Relaxed structures from a DFT study of one V atom on free-standing monolayer 1H-WS2 with O in place of one S of the upper face

They can include metastable forms and reference structures, such as a clean host or a free molecule. Learned potentials proposed many of the starting structures, and made any amorphous part.

A slab (OS53VW27, net moment 3 μB), relaxed in r2SCAN+rVV10:
82
Lattice="14.2655 8.2362 0 -14.2655 8.2362 0 0 0 17" pbc="T T F"
S -0.001 16.47 6.304
S -1.599 2.738 6.409
S 1.597 2.738 6.409
S 4.759 2.746 6.443
S -3.174 5.486 6.449
S -0.001 5.49 6.437
S 3.171 5.486 6.449
S 9.504 5.486 6.437
S -11.091 8.245 6.411
S -7.928 8.238 6.45
S 11.089 8.245 6.411
S 9.504 10.983 6.443
S -1.584 13.715 6.418
S 1.582 13.715 6.418
S 4.759 13.723 6.437
S -6.342 5.49 6.453
S 6.339 5.49 6.453
S -4.756 8.234 6.458
S -1.587 8.233 6.455
S 1.585 8.233 6.455
S 4.754 8.234 6.458
S 7.926 8.238 6.45
S -6.339 10.979 6.454
S -3.164 10.976 6.45
S -0.001 10.972 6.45
S 3.162 10.976 6.45
S 6.337 10.979 6.454
W -12.719 9.124 7.929
W 12.717 9.124 7.929
W -0.002 14.691 7.91
W -3.165 3.644 8.001
W -0.001 3.637 7.977
W 3.163 3.644 8.001
W 6.339 3.659 8.014
W -11.102 6.411 7.985
W -7.933 6.406 8.011
W -4.755 6.401 8.018
W -1.585 6.395 8.011
W 1.583 6.395 8.011
W 4.753 6.401 8.018
W 7.931 6.406 8.011
W 11.1 6.411 7.985
W -6.344 9.15 8.018
W -3.17 9.15 8.02
W -0.001 9.144 8.016
W 6.342 9.15 8.018
W -9.526 9.154 8.002
W 3.168 9.15 8.02
W 9.524 9.154 8.002
W -4.749 11.898 8.011
W -1.583 11.905 8.004
W 1.581 11.905 8.004
W 4.747 11.898 8.011
W 7.925 11.895 8.014
O -0.001 0.028 9.073
S -1.557 2.682 9.536
S 1.555 2.682 9.536
S -11.163 8.238 9.545
S 11.161 8.238 9.545
S -4.746 2.739 9.572
S 4.744 2.739 9.572
S -6.346 5.49 9.577
S -3.164 5.471 9.573
S -0.001 5.457 9.562
S 3.162 5.471 9.573
S 6.344 5.49 9.577
S 9.524 5.498 9.567
S -7.944 8.238 9.573
S -4.758 8.233 9.582
S -1.585 8.225 9.579
S 1.582 8.225 9.579
S 4.755 8.233 9.582
S 7.942 8.238 9.573
S -6.338 10.983 9.577
S -3.163 10.992 9.579
S -0.001 10.988 9.573
S 3.161 10.992 9.579
S 6.335 10.983 9.577
S 4.739 13.734 9.567
S -1.577 13.793 9.597
S 1.574 13.794 9.597
V -0.002 15.312 10.696

A slab (OS53VW27, net moment 3 μB), relaxed in r2SCAN+rVV10:
82
Lattice="14.2655 8.2362 0 -14.2655 8.2362 0 0 0 17" pbc="T T F"
S -0.001 0 6.186
S -9.507 5.489 6.333
S 9.505 5.489 6.333
S -11.103 8.253 6.319
S 11.101 8.252 6.319
S -3.168 10.98 6.347
S -0.001 10.971 6.345
S 3.166 10.98 6.347
S -1.574 13.719 6.309
S 1.572 13.719 6.309
S -1.581 2.748 6.367
S 1.578 2.748 6.367
S -4.755 2.751 6.353
S 4.753 2.751 6.353
S -6.339 5.494 6.357
S -3.173 5.489 6.365
S -0.001 5.477 6.392
S 3.171 5.489 6.364
S 6.337 5.494 6.357
S -7.933 8.242 6.351
S -4.757 8.234 6.362
S -1.588 8.23 6.363
S 1.585 8.23 6.363
S 4.755 8.234 6.361
S 7.931 8.242 6.351
S -6.342 10.98 6.352
S 6.34 10.98 6.352
W -12.746 9.096 7.847
W 12.744 9.096 7.847
W -0.001 14.705 7.83
W -0.002 3.644 7.941
W -3.179 3.657 7.922
W 3.177 3.657 7.922
W 6.342 3.66 7.918
W -7.936 6.409 7.91
W -4.759 6.405 7.928
W -1.601 6.407 7.933
W 1.598 6.407 7.933
W 4.756 6.405 7.928
W 7.933 6.409 7.91
W -9.529 9.153 7.909
W -6.347 9.153 7.919
W -3.172 9.158 7.921
W -0.001 9.153 7.923
W 3.169 9.158 7.921
W 6.345 9.153 7.919
W 9.526 9.153 7.909
W -4.751 11.902 7.907
W -1.577 11.909 7.9
W 1.575 11.909 7.9
W 4.748 11.902 7.907
W 7.921 11.897 7.918
W -3.157 14.646 7.876
W 3.155 14.647 7.876
O -0.001 16.449 8.93
S -11.157 8.223 9.445
S 11.155 8.223 9.444
S -1.547 13.78 9.435
S 1.546 13.781 9.435
S -1.627 2.637 9.517
S 1.623 2.638 9.517
S -6.355 5.493 9.481
S -3.177 5.48 9.497
S 3.175 5.48 9.497
S 6.352 5.493 9.481
S -7.945 8.237 9.476
S -4.761 8.242 9.485
S -1.592 8.25 9.489
S 1.59 8.249 9.489
S 4.759 8.242 9.485
S 7.943 8.237 9.476
S -9.506 10.973 9.481
S -6.334 10.986 9.478
S -3.161 11.002 9.473
S -0.001 10.999 9.471
S 3.159 11.002 9.473
S 6.332 10.986 9.477
S 9.503 10.973 9.481
S -4.732 13.738 9.46
S 4.73 13.738 9.46
S -0.001 5.55 9.551
V -0.002 3.623 10.814

A slab (OS53VW27, net moment 3 μB), relaxed in r2SCAN+rVV10:
82
Lattice="14.2655 8.2362 0 -14.2655 8.2362 0 0 0 17" pbc="T T F"
S -0.001 0.008 6.289
S -4.768 2.759 6.41
S -1.595 2.754 6.402
S 1.593 2.753 6.402
S 4.766 2.759 6.41
S -9.513 5.5 6.408
S -6.344 5.505 6.421
S -3.176 5.506 6.416
S -0.001 5.482 6.434
S 3.173 5.505 6.416
S 6.342 5.505 6.421
S 9.511 5.5 6.408
S -4.755 8.248 6.427
S -1.584 8.236 6.432
S 1.582 8.236 6.432
S 4.753 8.247 6.427
S -11.096 8.26 6.386
S -7.929 8.253 6.419
S 7.927 8.253 6.419
S 11.094 8.26 6.386
S -6.334 10.991 6.419
S -3.164 10.988 6.423
S -0.001 10.981 6.421
S 3.162 10.988 6.422
S 6.332 10.991 6.419
S -1.575 13.726 6.388
S 1.572 13.726 6.388
W -1.547 0.895 7.908
W 1.545 0.895 7.908
W -0.001 14.693 7.914
W -0.001 3.634 7.99
W -6.349 3.671 7.979
W -3.178 3.671 7.956
W 3.175 3.671 7.956
W 6.347 3.671 7.979
W -11.113 6.425 7.953
W -7.935 6.421 7.978
W -4.757 6.415 7.987
W -1.59 6.401 7.992
W 1.587 6.401 7.992
W 4.755 6.415 7.987
W 7.933 6.421 7.978
W 11.111 6.425 7.953
W -9.526 9.166 7.973
W -6.343 9.163 7.986
W -3.168 9.161 7.991
W -0.001 9.157 7.993
W 3.166 9.161 7.991
W 6.341 9.163 7.986
W 9.524 9.166 7.973
W -4.748 11.911 7.98
W -1.577 11.916 7.978
W 1.575 11.916 7.978
W 4.746 11.911 7.98
O -0.001 16.451 9.043
S -4.752 2.758 9.537
S 4.749 2.758 9.537
S -9.533 5.514 9.533
S -6.351 5.502 9.543
S -3.173 5.482 9.549
S 3.171 5.482 9.55
S 6.349 5.502 9.543
S 9.531 5.514 9.533
S -11.159 8.245 9.519
S 11.157 8.245 9.519
S -7.944 8.251 9.542
S 7.942 8.251 9.542
S -6.335 10.996 9.546
S -3.162 11.003 9.546
S -0.001 11 9.548
S 3.159 11.003 9.546
S 6.333 10.997 9.546
S -1.553 13.787 9.515
S 1.551 13.787 9.515
S -1.558 2.68 9.586
S 1.555 2.679 9.586
S -0.001 5.475 9.554
S -4.758 8.246 9.552
S -1.586 8.237 9.554
S 1.584 8.237 9.554
S 4.756 8.246 9.552
V -0.003 1.109 10.71

A slab (OS53VW27, net moment 3 μB), relaxed in r2SCAN+rVV10:
82
Lattice="14.2655 8.2362 0 -14.2655 8.2362 0 0 0 17" pbc="T T F"
V -1.648 0.951 6.201
S -14.191 8.193 7.382
S -1.596 2.826 7.543
S 11.019 8.204 7.543
S 1.611 2.745 7.602
S -4.775 2.756 7.638
S 0.007 5.513 7.64
S -11.079 8.248 7.615
S -4.771 13.709 7.64
S -1.572 13.704 7.602
S 1.582 13.706 7.615
S -9.507 5.488 7.65
S -6.346 5.498 7.667
S -3.182 5.505 7.655
S 3.175 5.493 7.662
S 6.336 5.491 7.668
S -7.925 8.239 7.666
S -4.759 8.24 7.675
S -1.588 8.239 7.668
S 1.588 8.24 7.67
S 4.75 8.237 7.675
S 7.907 8.238 7.655
S -9.499 10.985 7.657
S -6.343 10.976 7.67
S -3.171 10.975 7.662
S 0.002 10.969 7.657
S 3.167 10.979 7.666
S 6.33 10.982 7.667
W -1.523 0.879 9.066
W 1.533 0.886 9.117
W -0.002 14.7 9.117
W 0.017 3.648 9.168
W 3.166 3.647 9.207
W -6.345 3.663 9.222
W -3.181 3.651 9.196
W 6.34 3.661 9.231
W -11.114 6.416 9.183
W -7.936 6.41 9.226
W -4.757 6.406 9.232
W -1.585 6.398 9.218
W 1.585 6.402 9.224
W 4.753 6.403 9.235
W 7.932 6.408 9.218
W -9.525 9.153 9.214
W -6.346 9.151 9.237
W -3.169 9.153 9.234
W -0.001 9.15 9.231
W 3.166 9.155 9.237
W 6.339 9.152 9.232
W 9.512 9.164 9.196
W -4.752 11.898 9.224
W -1.576 11.906 9.207
W 1.576 11.907 9.214
W 4.746 11.903 9.226
W -3.152 14.632 9.168
O -0.011 0.006 10.16
S -1.552 2.659 10.688
S 1.55 2.678 10.732
S -11.176 8.244 10.739
S 11.186 8.25 10.688
S -1.545 13.789 10.732
S 1.537 13.791 10.739
S -4.744 2.738 10.772
S 4.739 2.739 10.783
S -9.543 5.509 10.776
S -6.348 5.49 10.791
S -3.163 5.465 10.78
S -0.001 5.454 10.766
S 3.16 5.469 10.787
S 6.349 5.494 10.792
S 9.541 5.509 10.766
S -7.949 8.238 10.791
S -4.756 8.235 10.799
S -1.584 8.226 10.792
S 1.581 8.23 10.795
S 4.755 8.236 10.799
S 7.951 8.241 10.78
S -6.337 10.987 10.796
S -3.156 11 10.787
S -0.003 10.997 10.783
S 3.156 11 10.791
S 6.337 10.988 10.791

A slab (OS53VW27, net moment 3 μB), relaxed in r2SCAN+rVV10:
82
Lattice="14.2655 8.2362 0 -14.2655 8.2362 0 0 0 17" pbc="T T F"
V -0.001 1.966 6.182
S -0.001 16.417 7.393
S -1.675 2.763 7.57
S 1.672 2.763 7.57
S -0.001 5.505 7.635
S -11.079 8.238 7.612
S 11.077 8.238 7.612
S -1.574 13.697 7.634
S 1.572 13.697 7.634
S -6.35 5.494 7.688
S -3.195 5.503 7.671
S 3.192 5.503 7.671
S 6.348 5.494 7.688
S -7.924 8.238 7.68
S -4.761 8.239 7.694
S -1.591 8.237 7.681
S 1.588 8.237 7.681
S 4.759 8.24 7.694
S 7.922 8.238 7.68
S -9.479 10.989 7.669
S -6.333 10.98 7.69
S -3.169 10.975 7.684
S -0.001 10.966 7.677
S 3.166 10.975 7.684
S 6.331 10.98 7.69
S 9.476 10.989 7.669
S -4.759 13.719 7.666
S 4.757 13.719 7.666
W -12.737 9.114 9.102
W 12.734 9.114 9.102
W -0.001 3.638 9.154
W -3.195 3.661 9.222
W 3.193 3.661 9.222
W -7.94 6.409 9.243
W -1.589 6.393 9.227
W 1.586 6.393 9.227
W 7.938 6.409 9.244
W -0.001 9.143 9.245
W -9.529 9.154 9.222
W 9.526 9.154 9.222
W -7.916 11.898 9.25
W -4.746 11.9 9.247
W -1.577 11.899 9.234
W 1.575 11.899 9.234
W 4.744 11.9 9.247
W 7.914 11.898 9.25
W -3.148 14.647 9.195
W 3.146 14.647 9.195
W -0.001 14.687 9.152
W -4.763 6.407 9.252
W 4.76 6.407 9.252
W -6.347 9.152 9.255
W -3.17 9.15 9.253
W 3.168 9.15 9.253
W 6.345 9.152 9.255
O -0.001 -0.001 10.17
S -1.554 2.679 10.708
S 1.552 2.679 10.708
S -11.193 8.249 10.736
S 11.191 8.249 10.736
S -0.001 5.43 10.759
S -6.354 5.494 10.813
S -3.166 5.473 10.799
S 3.164 5.474 10.799
S 6.352 5.494 10.813
S -7.958 8.241 10.805
S -4.759 8.236 10.818
S -1.583 8.215 10.805
S 1.581 8.215 10.805
S 4.757 8.236 10.818
S 7.956 8.241 10.805
S -9.52 10.974 10.798
S -6.333 10.986 10.816
S -3.157 10.992 10.811
S -0.001 10.985 10.803
S 3.154 10.992 10.81
S 6.331 10.986 10.816
S 9.517 10.974 10.798
S -4.718 13.746 10.791
S 4.716 13.746 10.791
S -1.544 13.781 10.76
S 1.542 13.781 10.76

A slab (OS53VW27, net moment 3 μB), relaxed in r2SCAN+rVV10:
82
Lattice="14.2655 8.2362 0 -14.2655 8.2362 0 0 0 17" pbc="T T F"
S -0.048 16.441 5.819
S -1.594 2.76 6.016
S 1.591 2.759 6.014
S 4.755 2.784 6.033
S -7.866 8.203 5.984
S 11.066 8.247 6.007
S -11.097 8.272 5.961
S -1.574 13.711 6.021
S 1.619 13.756 6.048
S -4.768 2.752 6.062
S -9.553 5.519 6.068
S -6.332 5.482 6.061
S -3.157 5.494 6.07
S 0.005 5.486 6.083
S 3.167 5.488 6.098
S 6.333 5.489 6.092
S 9.495 5.493 6.053
S -4.723 8.235 6.063
S -1.563 8.24 6.093
S 1.593 8.239 6.112
S 4.743 8.239 6.112
S 7.904 8.243 6.08
S -6.339 10.997 6.059
S -3.154 10.985 6.072
S 0.023 10.991 6.09
S 3.163 10.997 6.105
S 6.317 10.993 6.092
W 1.482 0.861 7.456
W -9.468 9.131 7.499
W 12.721 9.121 7.502
W -0.002 14.728 7.523
W -3.165 3.648 7.617
W -0.001 3.617 7.607
W 3.155 3.628 7.625
W -6.344 3.665 7.636
W -7.931 6.42 7.6
W -4.747 6.404 7.627
W -1.579 6.398 7.648
W 7.928 6.409 7.64
W 11.108 6.417 7.582
W -11.107 6.545 7.613
W -6.33 9.15 7.6
W -3.158 9.157 7.641
W 9.517 9.154 7.616
W -7.924 11.877 7.635
W -4.747 11.905 7.625
W -1.57 11.919 7.629
W 1.586 11.949 7.649
W 1.584 6.391 7.664
W 4.75 6.395 7.667
W 0.009 9.165 7.665
W 3.167 9.167 7.676
W 6.335 9.162 7.66
W 4.739 11.934 7.652
O -0.022 0.012 8.57
S -1.568 2.66 9.143
S -7.947 8.238 9.139
S 11.168 8.244 9.132
S -1.54 13.806 9.144
S 1.573 2.603 9.198
S -4.746 2.74 9.186
S -0.005 5.44 9.2
S 3.162 5.448 9.216
S -6.352 5.505 9.183
S -3.17 5.471 9.195
S 6.351 5.472 9.208
S -9.548 5.588 9.177
S -4.76 8.238 9.186
S -1.583 8.236 9.214
S 1.583 8.233 9.231
S 4.757 8.238 9.229
S 7.946 8.243 9.202
S -9.551 10.909 9.207
S -6.327 10.969 9.183
S -3.157 11.004 9.194
S 0.006 11.026 9.212
S 3.159 11.03 9.225
S 6.333 11.011 9.212
S -4.723 13.743 9.178
S 1.562 13.89 9.152
V -11.121 9.049 9.502
S -11.209 7.893 11.181

A slab (OS53VW27, net moment 3 μB), relaxed in r2SCAN+rVV10:
82
Lattice="14.2655 8.2362 0 -14.2655 8.2362 0 0 0 17" pbc="T T F"
S 14.214 8.211 5.817
S 1.615 2.726 5.96
S -1.543 2.76 6.046
S 3.171 5.559 5.982
S -11.081 8.235 6.012
S 11.086 8.254 6.019
S -9.478 10.963 6.031
S -1.591 13.696 6.005
S 1.593 13.712 6.014
S -4.736 2.761 6.089
S 0.003 5.44 6.066
S -9.512 5.498 6.082
S -6.334 5.497 6.111
S -3.161 5.477 6.104
S 6.354 5.485 6.058
S -7.93 8.236 6.096
S -4.759 8.225 6.111
S -1.587 8.211 6.09
S 1.581 8.248 6.059
S 7.935 8.249 6.071
S 4.77 8.265 6.061
S -6.346 10.977 6.091
S -3.175 10.96 6.078
S -0.001 10.968 6.06
S 3.179 10.992 6.068
S 6.355 10.999 6.092
S -4.762 13.714 6.051
W 3.173 3.708 7.498
W -12.779 9.089 7.454
W 12.753 9.107 7.521
W -0.006 14.693 7.5
W -3.124 3.635 7.647
W 0.114 3.582 7.611
W 6.324 3.672 7.633
W -11.134 6.427 7.605
W 1.594 6.395 7.599
W 4.759 6.416 7.599
W 7.936 6.41 7.623
W 0.002 9.146 7.634
W -9.547 9.155 7.623
W 3.171 9.16 7.625
W 6.351 9.159 7.64
W 9.537 9.154 7.627
W -4.751 11.898 7.638
W -1.58 11.902 7.614
W 1.576 11.908 7.615
W 4.751 11.907 7.647
W -3.155 14.648 7.58
W -6.325 3.662 7.663
W -7.939 6.413 7.663
W -4.744 6.396 7.674
W -1.561 6.373 7.65
W -3.163 9.142 7.658
W -6.353 9.153 7.665
O -0.002 16.448 8.568
S 3.16 5.472 9.137
S 11.185 8.236 9.142
S -1.542 13.787 9.13
S 1.519 13.785 9.141
S -1.455 2.644 9.15
S -4.714 2.728 9.21
S 4.671 2.747 9.205
S 0.064 5.41 9.175
S -6.344 5.491 9.229
S -3.134 5.457 9.223
S 6.336 5.509 9.182
S 9.54 5.511 9.176
S -4.753 8.238 9.228
S -1.564 8.215 9.21
S 1.591 8.22 9.181
S 4.754 8.231 9.185
S 7.95 8.236 9.192
S -11.225 8.297 9.196
S -7.967 8.251 9.214
S -6.352 11.001 9.207
S -3.154 10.996 9.2
S 0 10.993 9.184
S 3.153 10.992 9.194
S 6.341 10.983 9.213
S 4.709 13.749 9.199
V 2.275 2.318 9.502
S 1.234 2.825 11.183

A slab (OS53VW27, net moment 3 μB), relaxed in r2SCAN+rVV10:
82
Lattice="14.2655 8.2362 0 -14.2655 8.2362 0 0 0 17" pbc="T T F"
S 14.053 8.114 6.742
S 3.18 5.723 6.906
S -7.719 8.129 6.906
S 10.996 8.207 6.939
S -1.66 13.656 6.939
S -1.602 2.725 6.96
S 1.604 2.731 7.024
S -6.27 5.446 7.004
S -9.482 5.503 7.004
S -3.132 5.471 7.005
S 0.024 5.51 7.004
S 6.322 5.501 7.023
S 9.458 5.461 6.993
S -4.68 8.205 7.013
S -1.56 8.236 7.006
S 7.894 8.238 7.002
S -11.099 8.261 7.024
S 1.581 8.32 7.004
S 4.765 8.318 7.013
S -6.341 10.961 7.023
S -3.185 10.955 7.002
S -0.015 10.996 6.992
S 3.172 11.026 7.005
S 6.352 11.004 7.006
S 9.515 10.962 6.992
S 1.558 13.723 6.96
S 4.752 2.744 7.078
W 1.154 0.667 8.449
W -0.026 3.649 8.537
W 11.055 6.383 8.523
W 12.617 9.055 8.463
W -0.116 14.636 8.463
W 3.147 14.627 8.537
V 3.154 1.822 8.581
W -3.154 3.622 8.552
W 6.366 3.676 8.59
W 3.162 4.119 8.58
W -7.83 6.372 8.572
W -4.7 6.372 8.578
W -1.555 6.405 8.568
W 7.904 6.414 8.572
W 1.603 6.506 8.572
W 4.749 6.506 8.587
W -9.117 8.916 8.579
W -6.257 9.097 8.586
W -3.132 9.138 8.579
W 9.49 9.134 8.555
W -0.004 9.191 8.572
W 3.168 9.217 8.578
W 6.347 9.192 8.579
W -4.759 11.875 8.572
W -1.61 11.889 8.556
W 1.559 11.931 8.552
W 4.769 11.924 8.568
W 7.957 11.874 8.572
O 14.025 8.098 9.638
S -1.57 2.648 10.079
S 1.542 2.672 10.068
S 4.742 2.738 10.107
S -6.273 5.441 10.146
S -3.12 5.448 10.13
S -9.513 5.516 10.115
S 0.019 5.477 10.115
S 6.334 5.512 10.144
S 9.5 5.486 10.119
S -11.182 8.236 10.068
S -1.554 8.231 10.143
S 7.921 8.242 10.139
S 11.09 8.203 10.096
S 1.575 8.32 10.146
S -6.326 10.966 10.144
S -3.167 10.976 10.139
S -0.013 11.021 10.129
S 3.157 11.047 10.13
S 6.351 11.012 10.143
S 9.538 10.951 10.129
S -1.618 13.74 10.096
S 1.508 13.79 10.079
S -4.673 8.2 10.152
S 4.764 8.326 10.152
S 3.168 5.719 10.258
S -7.729 8.121 10.258

A slab (OS53VW27, net moment 3 μB), relaxed in r2SCAN+rVV10:
82
Lattice="14.2655 8.2362 0 -14.2655 8.2362 0 0 0 17" pbc="T T F"
S 1.587 2.914 6.621
S 14.149 8.222 6.731
S -1.633 2.733 6.792
S -4.778 2.769 6.826
S -6.322 5.5 6.849
S -3.148 5.503 6.836
S -0.001 5.517 6.824
S 3.173 5.512 6.827
S 6.312 5.516 6.822
S 9.474 5.497 6.802
S -10.902 8.175 6.809
S -4.702 8.238 6.828
S 7.872 8.258 6.819
S 11.027 8.252 6.8
S -9.465 10.971 6.815
S -6.323 10.995 6.814
S -3.145 10.992 6.841
S -1.61 13.721 6.815
S -9.501 5.509 6.912
S -7.857 8.233 6.854
S -1.541 8.264 6.858
S 1.59 8.276 6.88
S 4.712 8.277 6.866
S 0.051 11.049 6.909
S 6.311 11.009 6.871
S 3.124 11.06 6.927
S 1.592 13.867 7.02
V 1.645 0.955 7.822
W -0.026 3.622 8.32
W 3.192 3.624 8.334
W -6.336 3.674 8.414
W -3.17 3.659 8.387
W 6.352 3.68 8.38
W -7.872 6.409 8.439
W -4.722 6.412 8.403
W -1.565 6.413 8.406
W 1.585 6.402 8.404
W 4.737 6.42 8.405
W 7.899 6.422 8.378
W 11.046 6.408 8.367
W 12.61 9.136 8.362
W -9.411 9.17 8.434
W -6.274 9.167 8.386
W -3.139 9.162 8.406
W 0.013 9.185 8.448
W 6.317 9.165 8.416
W 9.461 9.162 8.377
W -4.755 11.914 8.381
W -1.59 11.923 8.424
W 3.155 9.19 8.458
W 4.756 11.918 8.466
W 1.573 11.996 8.508
W -0.19 14.735 8.456
W -10.956 6.494 8.574
S 1.563 2.456 9.732
O 13.734 8.073 9.746
S -1.573 2.708 9.926
S 4.773 2.78 9.946
S 0.013 5.426 9.934
S 3.157 5.435 9.938
S 9.476 5.505 9.941
S 11.02 8.246 9.929
W -12.839 8.271 9.862
S -6.324 11.005 9.946
S -4.75 2.745 9.956
S -6.284 5.494 9.987
S -3.144 5.483 9.963
S 6.332 5.504 9.952
S -4.71 8.245 9.964
S -1.57 8.239 9.985
S 1.582 8.225 9.999
S 4.743 8.24 9.99
S 7.903 8.238 9.956
S -7.787 8.265 9.972
S -3.183 10.995 9.964
S -0.017 11.027 10.022
S 3.156 11.026 10.042
S 6.359 10.98 9.994
S -1.694 13.735 9.991
S -9.406 5.466 10.053
S 1.523 13.948 10.114
S -10.579 8.15 10.379

A slab (OS53VW27, net moment 1 μB), relaxed in r2SCAN+rVV10:
82
Lattice="14.2655 8.2362 0 -14.2655 8.2362 0 0 0 17" pbc="T T F"
S -1.594 2.854 6.528
S 11.003 8.188 6.535
S -9.514 5.491 6.621
S -6.351 5.511 6.61
S -3.186 5.534 6.604
S 0.007 5.503 6.634
S 6.323 5.482 6.649
S 1.572 8.234 6.65
S 4.731 8.217 6.637
S 7.886 8.227 6.611
S -7.93 8.251 6.636
S -4.756 8.268 6.635
S -1.589 8.256 6.643
S 3.157 10.974 6.634
S 6.318 10.976 6.611
S 9.474 10.998 6.573
S -4.761 13.716 6.639
S 1.587 2.687 6.681
S 4.735 2.751 6.665
S 3.154 5.462 6.665
S -11.112 8.246 6.662
S 14.248 8.243 6.661
S -6.348 10.995 6.653
S -3.157 11.009 6.663
S -0.015 10.992 6.66
S -1.535 13.75 6.679
S 1.569 13.731 6.659
W -1.712 0.996 7.992
W -3.208 3.683 8.134
W 9.48 9.173 8.141
W 3.148 3.637 8.242
W -6.356 3.669 8.162
W -0.015 3.661 8.181
W 6.33 3.662 8.221
W -7.928 6.409 8.186
W -4.766 6.425 8.18
W -1.595 6.413 8.189
W 1.576 6.403 8.215
W 4.741 6.396 8.215
W 7.917 6.41 8.196
W 11.094 6.416 8.185
W 3.162 9.146 8.204
W 6.321 9.149 8.184
W -9.505 9.151 8.215
W -6.343 9.16 8.205
W -3.171 9.167 8.211
W -0.007 9.157 8.216
W -4.758 11.905 8.218
W -1.576 11.922 8.238
W 1.589 11.886 8.212
W 4.751 11.895 8.186
W 3.186 14.63 8.205
W -12.696 9.075 8.26
W 0.06 14.682 8.259
S -1.614 2.728 9.686
S -4.772 2.758 9.713
S -6.343 5.49 9.738
S -3.189 5.486 9.732
S 7.924 8.255 9.736
S 11.116 8.271 9.69
S 6.34 10.984 9.74
O 0.487 16.173 9.664
S 1.523 2.695 9.797
S -0.021 5.484 9.757
S 3.154 5.483 9.787
S 6.339 5.499 9.775
S 9.51 5.51 9.761
S -11.053 8.213 9.783
S -7.917 8.228 9.766
S -4.759 8.239 9.763
S -1.594 8.232 9.77
S 1.579 8.237 9.776
S 4.75 8.236 9.765
S -9.516 10.974 9.791
S -6.345 10.984 9.779
S -3.171 10.995 9.785
S 0.004 10.985 9.787
S 3.181 10.974 9.764
S 1.628 13.691 9.782
S 4.771 13.716 9.758
S -1.569 13.794 9.795
V -0.914 0.56 10.472

A slab (OS53VW27, net moment 3 μB), relaxed in r2SCAN+rVV10:
82
Lattice="14.2655 8.2362 0 -14.2655 8.2362 0 0 0 17" pbc="T T F"
S 10.967 7.846 5.892
W 11.285 9.065 7.62
S -4.646 2.689 7.819
S 14.172 8.255 7.799
S -1.562 2.731 7.891
S 1.621 2.737 7.892
S -9.492 5.489 7.881
S -6.309 5.472 7.893
S -3.135 5.487 7.904
S 0.034 5.485 7.919
S 3.197 5.493 7.928
S 6.366 5.504 7.933
S 9.556 5.559 7.918
S -7.903 8.248 7.889
S -4.727 8.242 7.902
S -1.558 8.239 7.915
S 1.608 8.242 7.924
S 4.778 8.236 7.941
S -11.096 8.256 7.868
S -9.483 10.994 7.906
S -6.306 11.008 7.907
S -3.142 11.006 7.904
S 0.015 10.997 7.905
S 3.183 10.984 7.912
S 6.357 10.958 7.914
S 1.579 13.737 7.875
S -1.575 13.78 7.879
S 7.94 8.236 7.961
W -11.09 6.42 9.43
W -7.907 6.408 9.442
W 11.155 6.531 9.439
W -12.73 9.116 9.404
W -9.503 9.154 9.449
W 0.01 14.72 9.407
W 0.044 3.637 9.477
W 3.19 3.646 9.475
W -3.144 3.651 9.472
W -4.727 6.398 9.456
W -1.558 6.396 9.474
W 1.607 6.405 9.487
W 4.774 6.403 9.5
W 7.957 6.417 9.499
W -6.317 9.161 9.459
W -3.146 9.166 9.467
W 0.019 9.166 9.477
W 3.186 9.161 9.489
W 6.357 9.153 9.513
W 9.513 9.151 9.539
W -7.898 11.9 9.477
W -4.715 11.931 9.467
W -1.562 11.94 9.461
W 1.595 11.923 9.462
W 4.774 11.907 9.463
W 7.961 11.867 9.454
V -1.409 0.874 9.612
O -14.203 8.221 10.514
S -1.535 2.716 11.043
S 1.589 2.678 11.02
S -4.721 2.762 11.047
S -9.503 5.515 11.005
S -6.326 5.474 11.004
S -3.147 5.482 11.031
S 0.027 5.47 11.042
S -11.133 8.241 10.991
S -7.914 8.236 11.01
S -4.735 8.236 11.02
S -1.567 8.241 11.032
S 1.596 8.246 11.047
S -9.489 10.966 11.03
S -6.3 10.993 11.028
S -3.137 11.012 11.025
S 0.013 11.017 11.028
S 3.182 11.013 11.034
S 6.37 11.009 11.036
S -4.663 13.778 11.017
S -1.552 13.819 11
S 1.574 13.791 11.001
S 3.183 5.472 11.052
S 6.369 5.479 11.053
S 4.759 8.239 11.064
S 7.922 8.203 11.108
S 11.2 8.286 11.052

A slab (OS53VW27, net moment 3 μB), relaxed in r2SCAN+rVV10:
82
Lattice="14.2655 8.2362 0 -14.2655 8.2362 0 0 0 17" pbc="T T F"
S -13.762 8.022 6.447
S 11.509 8.077 6.615
S 1.695 2.79 6.841
S -1.594 2.792 6.864
S -10.831 8.187 6.856
S 1.73 13.59 6.905
S -1.538 13.698 6.945
S -0.002 5.527 6.982
S 3.186 5.519 7.031
S -3.19 5.58 7.03
S -7.802 8.219 7.026
S -9.43 10.992 6.983
S 0.023 10.972 7.03
S 4.874 13.655 7.03
S -6.287 5.43 7.129
S 6.331 5.515 7.12
S 9.471 5.592 7.106
S 1.572 8.24 7.06
S 4.711 8.229 7.145
S -4.721 8.258 7.077
S -1.583 8.27 7.05
S 3.217 10.934 7.081
S -6.301 11.016 7.055
S -3.161 11.029 7.051
S 6.357 10.93 7.203
S 7.8 8.252 7.288
S 9.521 10.857 7.252
V -0.859 0.709 7.917
W -12.494 9.094 8.278
W 0.165 14.652 8.329
W 0.054 3.611 8.429
W 11.216 9.498 8.398
W 3.194 3.628 8.516
W -11.013 6.391 8.487
W 11.165 6.529 8.517
W -9.423 9.14 8.531
W -3.148 3.861 8.644
W -7.877 6.414 8.624
W -1.58 6.424 8.599
W 1.562 6.382 8.591
W -6.295 9.182 8.624
W -3.146 9.199 8.625
W -0.006 9.167 8.615
W -7.921 11.879 8.614
W -4.737 11.948 8.622
W -1.537 11.95 8.573
W 1.62 11.887 8.584
W -4.727 6.442 8.667
W 4.702 6.378 8.675
W 3.109 9.134 8.672
W 4.755 11.891 8.675
W -6.355 3.669 8.778
W 7.84 6.396 8.764
W 6.174 9.122 8.815
W 8.987 9.106 9.119
O -14.041 8.216 9.258
S -1.537 2.497 9.893
S 1.581 2.604 9.967
S -11.088 8.233 10.015
S 1.61 13.811 10.042
S -1.445 13.905 10.011
S -0.005 5.37 10.096
S -9.53 10.938 10.121
S 3.102 5.396 10.159
S 6.253 5.387 10.244
S -9.518 5.543 10.16
S 1.513 8.193 10.195
S -7.9 8.263 10.165
S -4.722 8.296 10.206
S -1.571 8.257 10.178
S -6.314 11.011 10.184
S 0.011 11.031 10.157
S 3.127 10.999 10.217
S -3.12 11.062 10.166
S -4.668 13.768 10.167
S -6.342 5.556 10.251
S -3.116 5.585 10.259
S 4.565 8.171 10.299
S 10.886 8.195 10.311
S 6.262 11.026 10.325
S -4.759 2.9 10.377
S 7.528 8.035 10.553
